{"compound": "α-quartz silica", "system": "hafnium substitutional on silicon adjacent to a sulfur substitutional on oxygen, charge +3, spin 1/2, about C1 symmetry, nucleus: O with 1 Si at 1.66 Å and 1 Hf at 1.89 Å, 2.93 Å from the atom with the most spin", "method": "r2SCAN on HSE06 geometries", "remark": "in a test radical the isotropic part was over 25% off the all-electron value", "¹⁷O isotropic hyperfine coupling constant [MHz]": -8.85, "¹⁷O anisotropic hfi parameter (A∥ − a)/2 [MHz]": -2.90}
{"compound": "Ag(111)-supported Pd2 cluster", "system": "most stable structure located, not reacted with the substrate", "method": "GGA-PBEsol", "remark": "the same calculation in r2SCAN+rVV10 missed its lab check", "energy released per atom when isolated adatoms aggregate into the cluster (positive if exothermic) [eV]": 0.23, "detachment energy of one atom to an isolated adatom [eV]": 0.47, "E_form per atom (vs. bulk metal) [eV]": 1.24, "average binding energy per atom of the supported cluster, free-atom reference (positive = bound) [eV]": 3.21}
{"compound": "tetragonal germanium dioxide", "system": "vacancy on the oxygen sublattice adjacent to a vacancy on the oxygen sublattice, charge +1, spin 1/2, about C2h symmetry, nucleus: Ge with 4 O at 1.86 to 1.97 Å, with the most spin, mean of 2 alike", "method": "HSE06", "remark": "the isotropic part lacks core polarization", "principal HFCC A(⁷³Ge), smallest in magnitude [MHz]": -576, "principal HFCC A(⁷³Ge), intermediate in magnitude [MHz]": -578, "principal component of A(⁷³Ge) with the largest absolute value [MHz]": -599}
{"compound": "H-terminated Si(100)-(2×1) (one H per dimer atom)", "system": "O atom (in C5HCuF6O2; bonded to C and Cu; one of 2 alike) of the adsorbed product of the step Si-H* + Cu(hfac)2 → Si-Cu(hfac)* + Hhfac, adsorbate coverage of 0.85 per nm²", "method": "PBEsol ΔSCF on r2SCAN+rVV10 geometries", "remark": "not checked against measurements; the product may have lower forms; less sure, as electrons probably drifted into a level that the hole pulls down", "E_B(O 1s) − E_B(O 1s of O bonded to 2 H in gas-phase H2O) [eV]": -3.53}
{"compound": "4H-silicon carbide", "system": "arsenic substitutional on silicon adjacent to hydrogen in an interstitial position, Si k-site, spin moment 1 μB at q = +1, 0 μB at q = 0, not the ground-state structure at q = 0 but a metastable one", "method": "r²SCAN", "remark": "one charge is never the lowest (negative U); this method missed its lab check", "(+1/0) level relative to the valence band maximum [eV]": 1.00, "donor ionization energy (+1/0) [eV]": 1.61}
{"compound": "clean Co(0001) surface", "system": "W atom (bonded to 5 Cl, and to 4 Co of the surface) of intact adsorbed WCl5, adsorbate coverage of 1.19 per nm²", "method": "RPBE ΔSCF on r2SCAN+rVV10 geometries", "remark": "its lab check passed, but had no case like this; its calibration, in a metal, may not carry over; about the mean of a spin-split line; less sure for a transition metal in a compound", "W 4f7/2 core-level binding energy (CLBE, Fermi-level reference, aligned to one measured peak) [eV]": 32.18}
{"compound": "lanthanum and chlorine co-doped monoclinic Hf0.5Zr0.5O2 (P21/c) with cation-site and anion-site dopant fractions of 6.25% and 3.12% respectively", "system": "fully relaxed, single Hf15Zr15La2O62Cl2 SQS", "method": "r2SCAN+rVV10", "remark": "not checked against measurements", "shortest pseudocubic lattice parameter [Å]": 5.155, "b_pc (a_pc ≤ b_pc ≤ c_pc) [Å]": 5.276, "longest pseudocubic lattice parameter [Å]": 5.297}
{"compound": "T-phase (P42/nmc) ZrO2 (101) film with 6 layers of metal ions and vacuum on both sides", "system": "1 Al on Zr sites and 1 F on O sites per 45 Å² cell, outermost cation layer, unterminated, Miller indices referred to a 3.6 × 3.6 × 5.2 Å cell", "method": "r2SCAN on r2SCAN+rVV10 geometries", "remark": "not checked against measurements", "incorporation energy per incorporated Al, from α-Al2O3 plus HF, with m-ZrO2 and H2O as by-products [eV per Al]": -0.856, "change in E_vac(dopant side) − E_vac(far side) due to doping [eV]": 0.11}
{"compound": "polar o-Hf0.5Zr0.5O2 with 3.12% of the cations replaced by Ba and 1.56% of the O sites left vacant as compensation", "system": "in-plane lattice fixed to the polar phase's (001) plane at -2% biaxial strain, most stable orientation of this phase, one Zr16Hf15BaO63 special quasirandom structure", "method": "r2SCAN+rVV10", "effective coordination number (ECN) of Ba": 6.8, "mean bond length around Ba [Å]": 2.598, "effective coordination number (ECN) of Hf": 6.6, "mean bond length around Hf [Å]": 2.128, "effective coordination number (ECN) of Zr": 6.6, "mean bond length around Zr [Å]": 2.142}
{"compound": "CH2C adsorbed on the Ir(111) surface precovered with 3.9 × 10^14 N atoms/cm²", "system": "A = 1.03 nm²", "method": "rev-vdW-DF2", "shortest C–Ir bond length between adsorbate and surface [Å]": 1.99, "C-C bond length of the adsorbed species [Å]": 1.41, "length of the C–H bond in the adsorbed state [Å]": 1.09}
{"compound": "thermal ALD of CuAl on Al/Cu-terminated η2-CuAl(001) (axes b < c < a) from Cu(hfac)(vtms), then AlCl3, then H2", "system": "doses: 10 Pa for 2 s then 100 Pa for 10 s then 100 Pa for 10 s, with 5 s purges, hfac: hexafluoroacetylacetonate, vtms: vinyltrimethylsilane, SiC5H12", "method": "a mean-field microkinetic model on optB88-vdW//rev-vdW-DF2 (worse than guessing on published processes)", "remark": "this model missed its lab check; the precursor already loosens a ligand as it lands; the model has no sink for the precursor's carbon, so any that stays limits growth; saturation is unsure, as dense layers rebuild the surface; no growth of CuAl, with solid Al2O3 favoured; that may be false, as this functional puts deposition too far uphill", "net Al GPC at 100 °C [atoms/nm²]": 0.00, "net Cu GPC at 100 °C [atoms/nm²]": 0.00}
{"compound": "palladium silicide", "space_group": "P-62m, #189", "system": "vacancy on the palladium sublattice", "method": "r²SCAN", "remark": "not checked against measurements; the vibrations may not be converged with the k-points; the crystal distorts easily, so it may depend on the cell; may be far off, as the crystal is nearly unstable; an unusually small prefactor, for which the harmonic approximation is untested", "Vineyard prefactor of the jump rate, basal-plane hop [THz]": 2.6e-05}
{"compound": "bare Ta(110) surface", "system": "ordered monolayer of the thiol C7H8S (R-SH → RS* + ½ H2, R = benzyl), 5.21 molecules/nm², 2 per cell", "method": "r2SCAN+rVV10 on rev-vdW-DF2 geometries", "remark": "this kind of calculation missed its lab check; such changes were mostly too negative", "ΔΦ [eV]": -2.34}
{"compound": "Ta(NMe2)5 adsorbed on aminated monoclinic HfO2(001), with 3.8 bridging NH2 and 3.8 bridging OH per nm²", "system": "coverage 0.95 per nm², intact", "method": "RPBE-D3//r2SCAN+rVV10", "remark": "not checked against measurements; the surface is metastable, as it has a lower form", "E_ads (negative for stable adsorption) [eV]": -1.16}
{"compound": "diamond-cubic germanium", "space_group": "Fd-3m, #227", "system": "substitutional rhenium atom, lowest-energy configuration for each charge state", "method": "DD-r2SCAN", "triply degenerate eigenvalue of the elastic dipole tensor (q = -1, E_F = E_v, > 0 for dilatation of the crystal) [eV]": -0.1}
{"compound": "a-Al2O3 functionalized with OH at 7.2 groups/nm²", "system": "Si atom (in Cl5Si2; bonded to 3 Cl and Si) of the adsorbed product of the step O-H* + Si2Cl6 → O-Si(SiCl3)Cl2* + HCl (SiCl3 = trichlorosilyl), adsorbate coverage of 0.90 per nm²", "method": "HSE06 ΔSCF on r2SCAN+rVV10 geometries", "remark": "its lab check passed, but had no case like this; one small patch, and a learned potential made the glass; the surface is metastable, as it has a lower form; the product may have lower forms", "Si 2p3/2 core ionization energy (relative to the vacuum level of the surface with no adsorbate, calibrated using one experimental peak) [eV]": 108.10}
{"compound": "reaction SiH3CH3* → SiH2CH3* + H* on Si-terminated CoSi2(111) precovered with 1.3 iPr-amd per nm²", "system": "1.49 nm² cell, iPr-amd: N,N'-diisopropylacetamidinate", "method": "harmonic transition-state theory on rev-vdW-DF2", "remark": "this method missed its lab check on clean surfaces' barriers", "log10 of the forward rate constant in s⁻¹ at 200 °C": 4.0, "log10 of the forward rate constant in s⁻¹ at 300 °C": 5.2, "log10 of the forward rate constant in s⁻¹ at 400 °C": 6.1, "log10(k_rev/s⁻¹) at 300 °C, per site at unit coverages": 0.7, "log10(s_r) at 300 °C, with s_r the reactive sticking coefficient without blocking by the layer": -7.3}
{"compound": "CO adsorbed on fluorinated MgO(111), with 13.1 bridging F per nm²", "system": "coverage 1.09 per nm², intact", "method": "ωB97M-V//r2SCAN+rVV10", "remark": "not checked against measurements", "E_ads (negative for stable adsorption) [eV]": -0.10}
{"compound": "disilicon dinitride oxide", "space_group": "Cmc2_1, #36", "system": "manganese substitutional on silicon, charge 0, spin 3/2, about C1 symmetry, nucleus: Si with 1 O at 1.62 Å and 3 N at 1.72 to 1.73 Å, 3.13 Å from the atom with the most spin", "method": "HSE06", "remark": "the isotropic part lacks core polarization", "²⁹Si principal hyperfine coupling constant (smallest in magnitude) [MHz]": -7.04, "middle principal silicon-29 HFC value by magnitude [MHz]": -7.27, "largest-magnitude principal value of the ²⁹Si hyperfine tensor [MHz]": -9.65}
{"compound": "clean Mo(110) surface", "system": "one impact of a neutral 25 eV Xe atom, θ = 0° from the surface normal, impact parameter b = 0.87 Å (Mo, top layer) and 0.84 Å (Mo, depth 2.1 Å), T_slab = 0 K, depth = 0 at the topmost host atom, negative above", "method": "r2SCAN molecular dynamics", "remark": "one trajectory, not a mean", "instantaneous projectile kinetic energy (t = 1.3 fs) [eV]": 25.05, "instantaneous projectile kinetic energy (t = 11.6 fs) [eV]": 25.07, "instantaneous projectile kinetic energy (t = 22.3 fs) [eV]": 25.03, "instantaneous projectile kinetic energy (t = 33 fs) [eV]": 24.57, "instantaneous projectile kinetic energy (t = 44 fs) [eV]": 20.67, "instantaneous projectile kinetic energy (t = 54.6 fs) [eV]": 9.44}
{"compound": "pentatitanium trisilicide", "space_group": "P6_3/mcm, #193", "system": "Y impurity, chemical potentials bounded by the elemental phases or spontaneous vacancy formation, competing compounds not considered", "method": "optB86b-vdW on r2SCAN geometries", "remark": "the same calculation in r2SCAN missed its lab check; this route is in doubt", "Q (V_Ti mechanism, equilibrium, Ti-rich, from the most stable site) [eV]": 5.52, "Q (V_Ti mechanism, equilibrium, Si-rich, from the most stable site) [eV]": 4.28}
{"compound": "the aqueous cleavage of the Zr-N bond of ZrF3-NH2 (a cluster model of the oxidised surface of a nitride of Zr) by H2O2 (keeping its O-O bond)", "system": "3 further explicit waters, etchant at 1 mol/L, a path on which the metal first binds the new group", "method": "ωB97M-V/SMD//B3LYP-D4", "remark": "this method missed its lab check; includes the metal's uptake of water; the metal may hold too few waters", "electronic energy ΔE of the prereaction complex referenced to the free reactants [kJ mol⁻¹]": -206.4, "electronic energy change from the separated reactants to the first transition state (forming the Zr-O bond) [kJ mol⁻¹]": -189.5, "electronic energy of INT1 (scissile bond intact, new group other than water bound to the metal) relative to the isolated reactants [kJ mol⁻¹]": -192.1, "electronic energy ΔE of the second TS (transfer of 3 H) measured from the separated reactants [kJ mol⁻¹]": -162.2, "E_el(INT2) − E_el(separated reactants) with the bond intact and a new non-H2O ligand on the metal [kJ mol⁻¹]": -223.9, "ΔE(TS3, Zr–N cleavage) relative to isolated reactants [kJ mol⁻¹]": -181.0}
{"compound": "a Si vacancy with added 4 H near the interface of SiO2 on the polar faces of 4H-SiC", "system": "0.7 Å into the 4H-SiC from interface 1, the Si face, (0001), of 4H-SiC against SiO2", "method": "HSE06", "remark": "one site in one model; not checked against measurements", "binding energy (positive if bound) relative to 4 free H atoms (Fermi level at the CBM of 4H-SiC) [eV]": 13.51}
{"compound": "zinc-blende ZnS", "system": "nitrogen substitutional on sulfur, spin state with total moment 1 μB for defect charge +2 and 0 μB for defect charge +1", "method": "DD-r2SCAN", "remark": "it has rearranged away from the named sites; such values missed their lab check", "effective harmonic phonon energy of the q = +2 potential energy curve in the +2/+1 configuration coordinate diagram [meV]": 14, "energy released on relaxing charge state +1 from the equilibrium geometry of charge state +2 to its own [eV]": 1.05, "Huang–Rhys factor in charge state +1, starting from the geometry of charge state +2": 41, "effective harmonic phonon energy of the q = +1 potential energy curve in the +2/+1 configuration coordinate diagram [meV]": 25, "spectral width of the emission at T = 0 K (e⁻ capture, initial q = +2) [eV]": 0.21}